First-principles data

formula	symmetry	theory	remark	energy relative to the Pm structure [meV/atom]
Cd4SeTe3	Cm	LDA	doubtful: it includes the strain energy of another functional's geometry	0.34